DFT results

crystal  space group  case  theory  remark  result
trigonal AlN6W5  P3m1  neutral Al vacancy (V_Al), 48-atom simulation cell  r²SCAN  -  mean radial shift ⟨Δr⟩ of the defect's first neighbours (negative if inward) 0.145 Å; largest atomic shift in the host crystal 0.302 Å
tetragonal Co4GaIn2Ru  I4mm  -  BEEF-vdW  -  density of states within about 0.4 eV of the Fermi energy 0.842 states/eV per atom; spin polarisation near the Fermi level -20.48 %; largest on-site spin moment 1.391 μ_B
orthorhombic B3Ga2P5  Imm2  Si substitutional on P (Si_P) (next to 1 B), on 1 of 15 sublattice sites  LDA  doubtful  total spin moment per cell 0.078 μ_B; largest on-site spin moment 0.023 μ_B
ZnO  F-43m  Fe substituting for Zn, 1 in 16  PBEsol  -  ΔE_sub 1.34 eV